orthorhombic beryllium scandium aluminum oxide (BeScAlO$_{4}$) (No. 62)
functional: PBEsol
formation energy: -3.21 eV per atom

trigonal Mn$_{3}$H$_{4}$As$_{2}$O$_{8}$ (No. 147)
functional: r²SCAN+U+rVV10
bulk modulus: 40 GPa

tetragonal Ba$_{2}$La$_{8}$Al$_{2}$O$_{3}$Te$_{2}$ (No. 139)
functional: r²SCAN+rVV10
remark: the magnetic order is undecided
largest atomic moment: 0.03 μB
magnetisation: 0.02 T
size of the spin polarisation at Fermi level: 1 %

hexagonal Pt$_{2}$TlIn intermetallic (No. 187)
functional: r2SCAN
density: 14.01 g/cm³
energy above competing phases: 12 meV/atom
cohesive energy: 4.36 eV/atom
states at Fermi level: 0.31 per eV per atom

rhombohedral iron cobalt silicide (FeCo$_{3}$Si$_{4}$) (No. 146)
functional: r2SCAN
largest atomic moment: 0.97 μB
magnetisation: 0.00 T
size of the spin polarisation at Fermi level: 0.00 %
lead of parallel spins over the best other order: -9 meV per magnetic atom

Na2SbAsO6 (Imma)
functional: r2SCAN
net magnetic moment: 0.00 μB per atom

orthorhombic CsPd$_{2}$Sn intermetallic (No. 59), (0 0 1)-oriented surface
functional: r2SCAN
work function: 1.84 eV

Pd15Se2 (Pmma)
functional: r2SCAN
remark: the magnetic order is undecided
net magnetic moment: 0.21 μB per atom

tetragonal SrIr$_{4}$Ga$_{3}$Bi intermetallic (No. 129)
functional: r²SCAN, for its lowest face
surface energy: 0.30 J/m²
work function: 2.27 eV

tetragonal Mg$_{2}$Ni$_{2}$Al intermetallic (No. 139)
functional: r2SCAN
bulk modulus: 83 GPa

monoclinic tin oxide (Sn$_{5}$O$_{6}$) (No. 4)
functional: HSE06
theoretical least direct gap: 2.77 eV

Ti15VSi8 (P-3m1)
functional: r2SCAN
shear modulus: 91 GPa
Young's modulus: 228 GPa